## pristine Ni(111), ordered monolayer of the carboxylic acid C13H10O2 (R-COOH → RCOO* + ½ H2, R = biphenyl-4-yl), 2-molecule cell, 4.81 molecules/nm²
BEEF-vdW on rev-vdW-DF2 geometries results
remark: not checked against measurements; uncertain by about 0.2 μB
spin moment of the ferromagnetic slab after coating minus that before: 0.2 μB per molecule